First-principles data

compound & space group & system & method & remark & result \\
\hline
F_O defect in a-In-Zn-O (In/Zn = 1/3) & - & at charge +1, the F a closed-shell fluoride ion bonded to Zn at 2.09 Å, Zn at 2.23 Å, In at 2.27 Å & r²SCAN & a learned potential made the glass & highest harmonic wavenumber of the defect's atoms, with the host held 312 cm-1; Bader charge of that F -0.81 e \\
β-Si3N4(0001) with respective NH2 and NH surface densities of 6.0 and 6.0 nm⁻² & - & reaction N-H* + Ti(OEt)4 → N-Ti(OEt)3* + EtOH (first ligand exchange), lateral cell size 1.50 nm² & HSE06-D3(BJ)//r2SCAN+rVV10 & not checked against measurements & adsorption energy before reaction (negative if bound) -1.12 eV; reaction energy (from the separated reactants to the separated products) -0.11 eV; reaction energy (from the separated reactants to the separated products, at the best site found) -0.23 eV; reaction energy (from the separated reactants to the adsorbed products, before desorption) -0.62 eV; desorption energy of the gaseous product 0.51 eV \\
indium monoarsenide (InAs) & #216 & shear plane (110), shear direction [001], remaining stresses zero & HSE06 on r2SCAN geometries & on a coarse k-mesh that may miss the band edges & band gap (at r2SCAN's highest stress) 0.00 eV \\
Si on Ga's site with added H near the interface of SiO2 on the polar faces of GaN & - & 3.3 Å into the GaN from interface 1, the Ga face, (0001), of GaN against SiO2 & r²SCAN & one site in one model; not checked against measurements & binding energy (positive if bound) relative to interstitial H 4.8 Å into the GaN (Fermi level at the VBM of GaN) 0.28 eV; binding energy (positive if bound) relative to interstitial H 4.8 Å into the GaN (Fermi level at mid-gap of GaN) 0.28 eV; binding energy (positive if bound) relative to interstitial H 4.8 Å into the GaN (Fermi level at the CBM of GaN) 0.93 eV \\